First-principles data

With PET-OMat-S (machine-learned potential), we obtain for ordered InP$_{0.4}$As$_{0.6}$ (#119) a c$_{44}$ of 36.87 GPa, a Voigt-Reuss-Hill Poisson ratio ν$_{VRH}$ of 0.271, an empirically estimated Vickers hardness of 4.237 GPa, a polycrystalline P-wave velocity of 4.209 km s⁻¹, a polycrystalline shear wave velocity of 2.358 km s⁻¹ and a θ$_{D}$ from elastic constants of 256.4 K.
With PET-OMAD-S (machine-learned potential), we obtain for Sc6C (P-31m) a c$_{44}$ of 17.70 GPa, a Voigt-Reuss-Hill Poisson ratio ν$_{VRH}$ of 0.277, a polycrystalline P-wave velocity of 5.261 km s⁻¹, a polycrystalline shear wave velocity of 2.923 km s⁻¹ and a θ$_{D}$ from elastic constants of 348.7 K.
Calculations on V$_{7}$Cu (#139) with PET-OMat-S (machine-learned potential) yield a c$_{44}$ of 20.57 GPa, a Voigt-Reuss-Hill Poisson ratio ν$_{VRH}$ of 0.409, a polycrystalline P-wave velocity of 5.666 km s⁻¹, a polycrystalline shear wave velocity of 2.227 km s⁻¹ and a θ$_{D}$ from elastic constants of 317.1 K.
With DFT-PBEsol, we obtain for Sr2ZrRuO6 (Fm-3m) a c$_{44}$ of 63.86 GPa, a max. atomic spin moment m$_{s}$ of 1.176 μ_B, a Voigt-Reuss-Hill Poisson ratio ν$_{VRH}$ of 0.290, a polycrystalline P-wave velocity of 7.081 km s⁻¹, a polycrystalline shear wave velocity of 3.851 km s⁻¹ and a θ$_{D}$ from elastic constants of 545.4 K.